Calculated properties

[DFT-r2SCAN] Ca_i in amorphous In₂O₃, charge +2, mean over cells' lowest sites (remark: this method missed its lab check; a learned potential made the glass): distance from Ca to its nearest atom = 2.23 Å
[DFT-r2SCAN] an extra Ca atom in amorphous Si2N2O, charge 0, mean over cells' lowest sites (remark: this method missed its lab check; a learned potential made the glass; the guest binds to a flaw of the glass in some cells): distance from Ca to its nearest atom = 2.26 Å